First-principles data

compound	symmetry	case	method	result
Ag4Al	I4/m	(100) surface, 9.5 Å film	LDA	work function φ 4.46 eV
Hf2NbPd15Si3	Cmmm	-	r2SCAN	mean atomic volume 15.5 A^3/atom
tetragonal Sn2Cu5Sc	P4/mmm	Nb incorporated on the Sc sublattice (NbSc), 1 out of 4	HSE06	ΔE_sub 1.40 eV
tetragonal CoNb4Ta4	I4/mmm	-	r2SCAN	formation energy per atom 0.03 eV per atom